an O vacancy near the interface of amorphous La2O3 on amorphous SiO2, 4.9 Å into the amorphous La2O3 from interface 2, at a site bonded to 4 La | DFT-HSE06 (remark: one site in one model; this method missed its lab check) | isotropic La-139 hyperfine coupling of the atom with the most spin (charge state +1): 443.7 MHz